First-principles data

Compound; Space group; System; Method; Result
WMoN2; Pmm2; (010) plane strained biaxially by +1%, remaining dimensions unchanged; GGA-PBE; computed band gap 0.00 eV
Ga6Te2Se3S; Cm; -; PBE+D3(BJ); hole mass (harmonic mean over directions) 0.239 m_e